derived from VASP (r²SCAN) and from harmonic phonons (PBEsol) run on tetragonal SmLiSiO4 (I-4) finished: harmonic volumetric specific heat at 298 K calculated with PBEsol = 2.48 MJ/(m³·K)
the Bethe-Salpeter equation (on r²SCAN's bands) run on orthorhombic RhMgKF6 (Pnma) finished: total oscillator strength of the first bright excitonic transition = 0.15 per nm³, singlet–triplet energy gap ΔE_ST = 578.3 meV, polarization-maximized oscillator strength of the lowest bright excitonic transition = 0.5 per nm³, BSE-calculated electron–hole binding energy of the lowest-lying spin-singlet exciton = 3.286 eV, energy of the first bright exciton relative to the lowest singlet exciton = 2164 meV, energy spacing from the lowest singlet exciton (S_1) to the first nondark one = 2067 meV
DFT (r2SCAN) run on hexagonal Tl3K (P6_3/mmc) finished: ΔH_f = -0.11 eV/atom
DFT (r2SCAN) run on hexagonal Hg3Li2K (P6/mmm) finished: atomic volume = 24.9 Å³ per atom
DFT (PBEsol) run on YSn (Cmcm) finished: ρ(300 K) = 27.9 μΩ-cm
r²SCAN, of the electrons alone, at long wavelengths run on cubic potassium fluoride (Fm-3m) finished: optical index n = 1.391, birefringence Δn = 0.000 [expt.: refractive index 1.3629 (rock-salt, at 589 nm)]
DFT (r2SCAN) run on rhombohedral TaMgC2 (R-3m) finished: ΔH_f = 0.00 eV/atom
evGW0 run on rhombohedral NH4Cl3 (R3m) finished: theoretical E_g = 5.65 eV
DFT (PBEsol) run on rhombohedral YCaPo2 (R-3m) finished: ρ(300 K) = 57.4 μΩ-cm
DFT (PBE) run on SrBi3 (Pm-3n) finished: ΔH_f = -0.27 eV/atom
DFT (PBE) run on Ca2As (I4/mmm) finished: volumetric mass density = 3.11 g/cc, formation energy ΔE_cp relative to the most competing phases = 43 meV per atom, crystal binding energy relative to isolated atoms = 3.21 eV/atom, DOS at E_F = 0.29 per eV per atom
r²SCAN+rVV10 run on hexagonal RuZrAs (P-62m) finished: ΔH_f = -0.96 eV/atom
r²SCAN, from the optical spectrum run on monoclinic WTaAs4 (Cm) finished: intraband plasma energy ħω_p = 3.08 eV
hybrid DFT (HSE06) run on orthorhombic CuCsSe (Cmcm) finished: atomic volume = 36.1 Å³ per atom
DFT (r2SCAN) run on trigonal BiSbSe2S (P3m1) finished: electronic part of the relative permittivity (ε_el) = 14.78
r²SCAN+rVV10 run on NaBiO2 (C2/c) finished: m_e* = 0.39 m0